Simulation summary

* LaCu [Pnma], (001) surface: r²SCAN+rVV10 electron work function 2.86 eV
* CaBi2 [Cmcm], (0 2 1)-oriented surface: r²SCAN+rVV10 electron work function 4.19 eV
* Th2PdSi3 [Fmmm], (1 1 0)-oriented surface: r²SCAN+rVV10 electron work function 3.63 eV
* Ti3BiTe [P4/nmm], (001) surface: r2SCAN meta-GGA electron work function 4.17 eV
* Ni4Ge3Si [P21/m], (2 1 0)-oriented surface, nonmagnetic calculation: r2SCAN meta-GGA electron work function 5.01 eV
* MoNiB2 [Pnma], (1 0 2)-oriented surface, nonmagnetic calculation: r2SCAN meta-GGA electron work function 4.14 eV
* Sc2CuGe [P21/m], (1 1 -2)-oriented surface: r2SCAN meta-GGA electron work function 3.85 eV
* CuHg2Te3 [Imm2], (0 1 0)-oriented surface: r²SCAN+rVV10 electron work function 5.39 eV
* B2 YAu, (2 2 1)-oriented surface: r2SCAN meta-GGA electron work function 3.10 eV
* Ba2InBi3 [Pnma], (2 1 0)-oriented surface: r2SCAN meta-GGA electron work function 3.45 eV
* La2Y2O [P4/mmm], (1 1 1)-oriented surface: r²SCAN+rVV10 electron work function 3.33 eV
* NiAs-type TiAs, (10-12)-oriented surface: r²SCAN+rVV10 electron work function 4.13 eV
* YCuGe [P63/mmc], (10-12)-oriented surface: r2SCAN meta-GGA electron work function 3.36 eV
* Zr3PbC [Pm-3m], (1 1 1)-oriented surface: r²SCAN+rVV10 electron work function 3.91 eV
* Pd2AgAl [P4/mmm], (1 1 0)-oriented surface: r2SCAN meta-GGA electron work function 4.55 eV
* GdZn2 [Imma], (031) surface: r2SCAN meta-GGA electron work function 3.43 eV
* Hf2Ga3Al [Cmmm], (010) surface: r2SCAN meta-GGA electron work function 3.98 eV
* Hf2TiN2 [Immm], (0 0 1)-oriented surface: r2SCAN meta-GGA electron work function 3.63 eV
* ZrRhCu2 [I4/mmm], (213) surface: r²SCAN+rVV10 electron work function 3.99 eV
* PaPt3 [P63/mmc], (10-12) surface: r2SCAN meta-GGA electron work function 4.60 eV
* Sc4S [R-3m], (01-12) surface: r²SCAN+rVV10 electron work function 3.16 eV
* VZn2Al [P4/mmm], (111) surface: r2SCAN meta-GGA electron work function 4.66 eV
* Zr2AuSb3 [P-4m2], (1 1 2)-oriented surface: r2SCAN meta-GGA electron work function 4.42 eV
* MgGaAl [I41/amd], (116) surface: r2SCAN meta-GGA electron work function 3.80 eV
* MgAuIn [P-62m], (30-32)-oriented surface: r²SCAN+rVV10 electron work function 4.02 eV
* SrPd2Al5 [Immm], (1 0 0)-oriented surface: r2SCAN meta-GGA electron work function 4.00 eV
* K3In2Te4 [Pnnm], (0 1 0)-oriented surface: r2SCAN meta-GGA electron work function 2.52 eV
* Ti3GaC2 MAX phase, (10-10)-oriented surface: GGA-PBEsol electron work function 3.91 eV
* Pt4Ag [R-3m], (01-12)-oriented surface: r2SCAN meta-GGA electron work function 5.27 eV
* MnVTe3 [R-3], (0001)-oriented surface: r²SCAN+rVV10 electron work function 4.55 eV
* GdIr3B2 [P6/mmm], (11-21)-oriented surface: r2SCAN meta-GGA electron work function 4.51 eV
* La7Ru3 [Pnma], (0 1 0)-oriented surface: r²SCAN+rVV10 electron work function 2.66 eV